[HSE06] TaTiSi (space group I4/mmm) (remark: without LO-TO splitting): ω_max(Γ) = 426 cm^-1